[r2SCAN] Ta5NbN6 (I4/mmm): density of states within about 0.4 eV of the Fermi level = 0.631 states/eV per atom, highest zone-centre vibration of the computed cell = 655.5 cm⁻¹
[LDA] Sc3SiTe2 (C2/m): density of states within about 0.4 eV of the Fermi level = 0.438 states/eV per atom
[HSE06] CoGaGe (P4/nmm): density of states within about 0.4 eV of the Fermi level = 0.263 states/eV per atom, spin polarisation near the Fermi level = -2.34 %, largest spin moment on one atom = 0.989 μB
[PBEsol] gray tin (Sn): density of states within about 0.4 eV of the Fermi level = 0.092 states/eV per atom
[r2SCAN+SOC] LuPd (P21/m): density of states within about 0.4 eV of the Fermi level = 0.563 states/eV per atom
[WC] MgPd2O3 (Immm): density of states within about 0.4 eV of the Fermi level = 0.483 states/eV per atom
[rSCAN] NbSe3S8 (C2): density of states within about 0.4 eV of the Fermi level = 0.450 states/eV per atom
[HSE06] Mg2Zr3In3 (C222): density of states within about 0.4 eV of the Fermi level = 0.634 states/eV per atom, highest zone-centre vibration of the computed cell = 286.0 cm⁻¹
[HSE06] TiCu2 (Cmcm): density of states within about 0.4 eV of the Fermi level = 0.312 states/eV per atom
[r2SCAN+D3(BJ)] NbO2 (P63/mmc): density of states within about 0.4 eV of the Fermi level = 0.659 states/eV per atom
[OFR2] YHfRuIr (I4/mmm): density of states within about 0.4 eV of the Fermi level = 0.392 states/eV per atom
[LDA] Ba2IrNiO6 (Fm-3m): density of states within about 0.4 eV of the Fermi level = 0.987 states/eV per atom, largest spin moment on one atom = 0.000 μB, spin polarisation near the Fermi level = -9.76 %
[r2SCAN+rVV10] MgCuAl (Imma): density of states within about 0.4 eV of the Fermi level = 0.240 states/eV per atom
[TPSS] Sc6As2PS3 (C2/m): density of states within about 0.4 eV of the Fermi level = 0.392 states/eV per atom
[OFR2] Sc4Ag4Al3In (Imm2): density of states within about 0.4 eV of the Fermi level = 0.661 states/eV per atom
[r2SCAN] Hf10PbSi (C2/m): density of states within about 0.4 eV of the Fermi level = 0.855 states/eV per atom
[PBEsol] Co4NiPtGa6 (I4/mmm): density of states within about 0.4 eV of the Fermi level = 0.443 states/eV per atom
[PBEsol] MgMnPt2 (Pmmm), P = 3 GPa: density of states within about 0.4 eV of the Fermi level = 0.398 states/eV per atom, highest zone-centre vibration of the computed cell = 320.1 cm⁻¹, largest spin moment on one atom = 3.821 μB
[r2SCAN+SOC] BaSrLa2Pt8 (Immm), on the lattice of BaSrLa2Au8: density of states within about 0.4 eV of the Fermi level = 0.558 states/eV per atom
[LDA] ZnAgIn2Al6 (Amm2): density of states within about 0.4 eV of the Fermi level = 0.326 states/eV per atom, energy of mixing from ZnInAl3 and AgInAl3 in the Cm structure = -1.540 meV/atom
[HSEsol] MgZrRh (P4/nmm): density of states within about 0.4 eV of the Fermi level = 0.417 states/eV per atom
[PBEsol+SOC] TaTiPd4Zn2 (Cmmm): density of states within about 0.4 eV of the Fermi level = 0.731 states/eV per atom, largest spin moment on one atom = 0.309 μB, largest orbital moment on one atom, in size = 0.009 μB
[SCAN+rVV10] Sn2PbGeSe8 (P2/m), sheared by +1.5% between the [100] and [010] axes: density of states within about 0.4 eV of the Fermi level = 0.500 states/eV per atom
[rev-vdW-DF2] Ba2MgCdPt4In2 (C222): density of states within about 0.4 eV of the Fermi level = 0.488 states/eV per atom
[HSE06] La2SbS (C2/m): density of states within about 0.4 eV of the Fermi level = 0.349 states/eV per atom, highest zone-centre vibration of the computed cell = 192.7 cm⁻¹
[vdW-DF-C09] Hf3SnSe6Te2 (P2/m): density of states within about 0.4 eV of the Fermi level = 0.227 states/eV per atom
[PBEsol+SOC] Ti3CrN4 (Pm-3m): density of states within about 0.4 eV of the Fermi level = 0.429 states/eV per atom, largest spin moment on one atom = 2.291 μB, largest orbital moment on one atom, in size = 0.026 μB
[PBEsol] TaRu3 (Pm-3m): density of states within about 0.4 eV of the Fermi level = 1.105 states/eV per atom, highest zone-centre vibration of the computed cell = 237.0 cm⁻¹
[PBEsol] Sc3Ti3Ru2Al4 (I4/mmm): density of states within about 0.4 eV of the Fermi level = 0.788 states/eV per atom
[AM05] NbW2Mo9 (Immm), +1.5% (010) biaxial strain, out-of-plane dimension fixed: density of states within about 0.4 eV of the Fermi level = 0.593 states/eV per atom
[HSE06] TaCo3 (Fmmm): density of states within about 0.4 eV of the Fermi level = 0.366 states/eV per atom, spin polarisation near the Fermi level = -18.11 %, largest spin moment on one atom = 1.771 μB
[PBEsol] Ti3C2Ge (P63/mmc), +0.8% (0001) biaxial strain: density of states within about 0.4 eV of the Fermi level = 0.315 states/eV per atom, energy relative to the unstrained cell = 1.932 meV/atom, mean in-plane stress, positive in tension = 3.268 GPa